DFT results

Crystal & Symmetry & System & Functional & Remark & Axial hyperfine parameter b of ⁹¹Zr (defined by A∥ = a + 2b) [MHz] \\
\hline
monoclinic ZrO$_2$ & - & complex formed by a Sc-on-Zr substitution and a N-on-O substitution, charge -1, spin 1/2, on the O site with 4 Zr at a mean 2.21 Å, about C1 symmetry, nucleus: Zr with 6 O at 2.09 to 2.25 Å and 1 N at 2.21 Å, 2.21 Å from the atom with the most spin & r2SCAN on HSE06 geometries & this charge is never the stable one; the isotropic part lacks core polarization; in a test radical the isotropic part was over 25% off the all-electron value & 0.76 \\
HfZrO4 & Pc & Sr on Hf's site next to a vacancy of O, polar orthorhombic phase, Hf and Zr in alternate (001) planes, charge -1, spin 1/2, on the O site with 2 Hf and 1 Zr at a mean 2.11 Å, about C1 symmetry, nucleus: Zr with 6 O at 2.03 to 2.24 Å, with the most spin & PBEsol on HSE06 geometries & the isotropic part lacks core polarization & -14.5 \\